Calculated properties

| formula | space group | case | measured | theory | remark | net spin moment [μB/atom] |
|---|---|---|---|---|---|---|
| cubic ordered Mo0.5W0.5Co2 | F-43m | - | - | DFT (PBEsol) | doubtful | 0.3 |
| cubic perovskite KNiF3 | Pm-3m | +2.4% uniaxial strain along [110] | - | PBEsol+U | - | 0.0 |
| monoclinic MnCoGe2O6 | C2/c | - | - | r2SCAN meta-GGA | - | 0.8 |
| cubic CoGe | Pm-3m | - | - | DFT (PBEsol) | - | 0.4 |
| Ba2CaOsO6 | Fm-3m | at 3 GPa | - | DFT (PBE) | - | 0.2 |
| K2CoO2 | P21/c | - | - | PBE+U | - | 0.0 |
| trigonal Ta3VSe8 | P3m1 | - | - | DFT (PBE) | - | 0.1 |
| trigonal Cu2CdSnO4 | P-3m1 | at 8 GPa | - | PBEsol+D3(BJ) | - | 0.0 |
| trigonal TiCrN2 | P-3m1 | - | - | r2SCAN meta-GGA | - | 0.7 |
| PtNi2 | P-3m1 | - | - | TPSS | - | 0.6 |
| Fe9PtNi2 | P4/mmm | at 15 GPa | - | DFT (PBE) | - | 2.1 |
| CaCu5-type YCo5 | - | - | saturation moment per atom 1.37 μB (CaCu5 type, 1.4 K) | DFT-LDA | doubtful: the smearing may have much effect on the result | 1.1 |
| PtFe3SiS2 | R-3m | on the lattice of PtCo3SiS2 | - | DFT (PBEsol) | - | 0.8 |
| hexagonal Zr3Co3Ge2Si | P-6 | - | - | DFT (PBEsol) | - | 0.1 |
| CsRb4Fe3O6 | I-42d | - | - | r2SCAN meta-GGA | - | 0.2 |
| rhombohedral Bi2RuFeO6 | R3 | +3% uniaxial strain along [0001] | - | DFT (PBE) | - | 0.4 |
| RbMnH3 | Pm-3m | - | - | PW91 | - | 0.0 |
| VNiI2F | C2/m | - | - | r2SCAN meta-GGA | - | 0.2 |
| TiTaO4 | Cmmm | -3% uniaxial strain along [010] | - | DFT (PBE) | - | 0.1 |
| tetragonal MnLaYO4 | I4mm | - | - | DFT (PBE) | - | 0.5 |
| tetragonal SrCaCr2Bi4 | P4mm | - | - | DFT (PBE) | not the ground state | 1.0 |
| monoclinic FeTaO2S2 | P2/m | on the lattice of FeTaO2Se2 | - | LAK | - | 0.0 |
| tetragonal Mn3O4 | I41/amd | -1.5% uniaxial strain along [001] | unstrained Mn3O4 (I41/amd): saturation moment per atom 0.267 μB (in a field of 10 kOe) | DFT (PBE) | not the ground state | 1.9 |
| tetragonal K4CuMnF8 | P4/mmm | - | - | PBE+U | - | 0.4 |